Calculated properties

Formula	Case	Method	Remark	Al-O bond distance [Å]	Al-C bond distance [Å]	d_min(Al_ads–O_surf) [Å]	Largest Al(adsorbate)–O(surface) bond distance [Å]	Vertical distance above the highest heavy atom of the adsorbate-free surface [Å]
hydroxylated α-Al2O3(0001) surface with 15.3 bridging OH groups per nm²	Al atom (in C4H10AlO; bonded to O and C, and to 3 O of the surface) of the adsorbed product of the step O-H* + AlMe2(OiPr) → O-AlMe(OiPr)* + CH4, surface coverage 0.73 nm⁻²	r2SCAN+rVV10	the product may have lower forms	1.83	2.02	1.75	2.11	1.0